Calculated properties

- Ca2PtHgAs2 (space group Pmmn): DFT-r2SCAN bulk modulus B0 56 GPa
- Mn3Ir2Al (space group Fd-3m): DFT-r2SCAN bulk modulus B0 140 GPa
- Ba2Ti5O9 (space group P4/mmm): DFT-PBEsol bulk modulus B0 185 GPa
- WFe4SiB2 (space group I4/mcm): DFT-r2SCAN bulk modulus B0 199 GPa
- CuMn2S3 (space group Ibam): DFT-r2SCAN bulk modulus B0 57 GPa
- MnFeV2O8 (space group P1): r2SCAN+U bulk modulus B0 176 GPa
- ordered W0.5Mo0.5O3 (space group P2_1/c): r2SCAN+U bulk modulus B0 39 GPa
- Y2Zr5O13 (space group P1): DFT-r2SCAN bulk modulus B0 212 GPa
- Ti15MnC8 (space group R3m): DFT-PBEsol bulk modulus B0 144 GPa
- LiV3O4 (space group P4122): r2SCAN+U bulk modulus B0 166 GPa
- AlBPN (space group R3m): DFT-r2SCAN bulk modulus B0 176 GPa
- Ni4GeAs (space group Pnma): DFT-r2SCAN bulk modulus B0 163 GPa
- LiMnMoO4F (space group P-1): DFT-r2SCAN bulk modulus B0 43 GPa
- Ti4MoN4 (space group I4/m): DFT-r2SCAN bulk modulus B0 274 GPa
- MgCo2P2 (space group I4/mmm): r2SCAN+rVV10 bulk modulus B0 158 GPa
- Gd2ZrO5 (space group Cmcm): DFT-r2SCAN bulk modulus B0 145 GPa
- Mn4Rh3Pt (space group R-3m): DFT-r2SCAN bulk modulus B0 176 GPa
- TiFeIrSi (space group F-43m): DFT-r2SCAN bulk modulus B0 226 GPa
- TaRu7 (space group P-6m2): DFT-r2SCAN bulk modulus B0 313 GPa
- ZnBe5N4 (space group P3m1): DFT-r2SCAN bulk modulus B0 208 GPa
- Zr4Mn7Be (space group P-3m1): DFT-r2SCAN bulk modulus B0 78 GPa
- Nb8V3N12 (space group R-3m): DFT-r2SCAN bulk modulus B0 285 GPa
- Ti3Nb2Mn6Sn (space group P-3m1): DFT-r2SCAN bulk modulus B0 103 GPa
- LiSbF6 (space group R-3): r2SCAN+rVV10 bulk modulus B0 27 GPa